Computed values

Crystal; Space group; Method; Remark; Result
HfCu3O5; P-1; r2SCAN+U; -; "highest magnetic moment on any atom 0.65 μB; J_s 0.00 T; E(lowest non-FM order) − E(FM) -30 meV per magnetic atom"
VLiF3; P6_322; r²SCAN; -; "highest magnetic moment on any atom 2.11 μB; J_s 0.00 T; E(lowest non-FM order) − E(FM) -283 meV per magnetic atom"
IrSiO4; P2_1; r²SCAN; the magnetic order is undecided; "highest magnetic moment on any atom 0.27 μB; J_s 0.01 T; magnitude of the spin polarization at the Fermi level 4 %; E(lowest non-FM order) − E(FM) -3 meV per magnetic atom"
CrIn2O3; P2_1/c; r2SCAN+U; -; "highest magnetic moment on any atom 2.41 μB; J_s 0.00 T; magnitude of the spin polarization at the Fermi level 0.00 %; E(lowest non-FM order) − E(FM) -31 meV per magnetic atom"
ScMnB4; Pbam; r²SCAN; -; "highest magnetic moment on any atom 1.77 μB; J_s 0.00 T; magnitude of the spin polarization at the Fermi level 0.00 %; E(lowest non-FM order) − E(FM) -12 meV per magnetic atom"
RuTi2Si; I4/mcm; r²SCAN; the magnetic order is undecided; "highest magnetic moment on any atom 0.50 μB; J_s 0.20 T; magnitude of the spin polarization at the Fermi level 14 %; E(lowest non-FM order) − E(FM) 2 meV per magnetic atom"
Nb2SeS2; P2_1/m; r2SCAN+rVV10; the magnetic order is undecided; "highest magnetic moment on any atom 0.09 μB; J_s 0.02 T; magnitude of the spin polarization at the Fermi level 14 %; E(lowest non-FM order) − E(FM) 3 meV per magnetic atom"
ordered Na0.5Li1.5MoTcO6; Pn-3; r²SCAN; -; "highest magnetic moment on any atom 1.39 μB; J_s 0.00 T; E(lowest non-FM order) − E(FM) -173 meV per magnetic atom"
K3Cu2F9; R-3c; r²SCAN; -; "highest magnetic moment on any atom 1.17 μB; J_s 0.00 T; E(lowest non-FM order) − E(FM) -2 meV per magnetic atom"
Fe3Ag4LiF14; R-3m; r²SCAN; the magnetic order is undecided; "highest magnetic moment on any atom 3.94 μB; J_s 0.20 T; E(lowest non-FM order) − E(FM) -63 meV per magnetic atom"
NiKO2; I-42d; r²SCAN; -; "highest magnetic moment on any atom 1.66 μB; J_s 0.00 T; E(lowest non-FM order) − E(FM) -186.7 meV per magnetic atom"
Ni2Mn2GeTe; I-42d; r²SCAN; -; "highest magnetic moment on any atom 3.77 μB; J_s 0.98 T; magnitude of the spin polarization at the Fermi level 63 %; E(lowest non-FM order) − E(FM) 175 meV per magnetic atom"
Sc2B; P-6m2; r²SCAN; the magnetic order is undecided; "highest magnetic moment on any atom 0.46 μB; J_s 0.19 T; magnitude of the spin polarization at the Fermi level 2 %; E(lowest non-FM order) − E(FM) 0.0 meV per magnetic atom"
VFe3O6; Pna2_1; r²SCAN; -; "highest magnetic moment on any atom 3.68 μB; J_s 0.33 T; E(lowest non-FM order) − E(FM) -245 meV per magnetic atom"
RuSr2O5; P2_1/c; HSE; -; "highest magnetic moment on any atom 0.90 μB; J_s 0.00 T; E(lowest non-FM order) − E(FM) -3 meV per magnetic atom"
Ni6FeB3; P6_3mc; GGA-PBEsol; the magnetic order is undecided; "highest magnetic moment on any atom 1.59 μB; J_s 0.27 T; magnitude of the spin polarization at the Fermi level 18 %; E(lowest non-FM order) − E(FM) 3 meV per magnetic atom"